Computed values

| crystal | space group | system | functional | remark | E_f [eV] |
|---|---|---|---|---|---|
| Nb₃Mo₁₃ | #221 | neutral molybdenum vacancy (site 1 of 4), in the molybdenum-rich limit, using a cell of 32 atoms | HSE | doubtful: it includes the strain energy of another functional's geometry | 4.52 |
| TiCu₂Ge | #123 | neutral copper vacancy, 32-atom host supercell, chemical potentials taken from the elemental phases | r2SCAN+D3(BJ)-ATM | - | 1.03 |
| double perovskite Ba₂CdTeO₆ | - | neutral cadmium antisite on the barium site, 30-atom host supercell, chemical potentials taken from the elemental phases | r2SCAN+D3(BJ) | doubtful: the cell's symmetry or starting geometry may have kept it from a lower structure | 6.42 |
| La₈PtGe₅ | #82 | neutral germanium vacancy (site 2 of 2), 28-atom host supercell, chemical potentials taken from the elemental phases | AM05 | doubtful: it includes the strain energy of another functional's geometry | 2.34 |
| SrIn₂N₂ | #194 | neutral indium antisite on the strontium site, 40-atom host supercell, chemical potentials taken from the elemental phases | HSE | doubtful: it includes the strain energy of another functional's geometry | 3.41 |
| YHf5N6 | C2/m | neutral Hf vacancy (site 1 of 3), 36-atom cell, from the pure elements | PET-OMAD-S (machine-learned potential) | - | 2.83 |
| Ti₃TaWC₅ | #160 | neutral tantalum antisite on the titanium site (site 3 of 3), 40-atom host supercell, chemical potentials taken from the elemental phases | HSE | doubtful: it includes the strain energy of another functional's geometry | 0.60 |
| Mo₄Cr₃ | #191 | neutral chromium vacancy, in the chromium-rich limit, using a cell of 28 atoms | DFT-LDA | doubtful: it includes the strain energy of another functional's geometry | 3.12 |
| AgZn₄ | #12 | neutral silver vacancy, in the zinc-rich limit, using a cell of 30 atoms | r2SCAN+D4 | doubtful: it includes the strain energy of another functional's geometry | 0.57 |
| Sc₆Ag₅Bi | #71 | neutral silver vacancy (site 3 of 3), 24-atom host supercell, chemical potentials taken from the elemental phases | r2SCAN+SOC | doubtful: it includes the strain energy of another functional's geometry | 1.27 |
| ScZrSnC | #187 | neutral scandium antisite on the zirconium site, 32-atom host supercell, chemical potentials taken from the elemental phases | r²SCAN | - | 0.18 |
| Ba₅Sr₄ | #139 | neutral strontium self-interstitial, in the barium-rich limit, using a cell of 27 atoms | optB88-vdW | doubtful: it includes the strain energy of another functional's geometry | 1.99 |